First-principles data

Bi2Sb2S3Te3, neutral Te vacancy (site 2 of 3) in a sheet, 20-atom cell, from the pure elements
functional: PBE
formation energy: 1.63 eV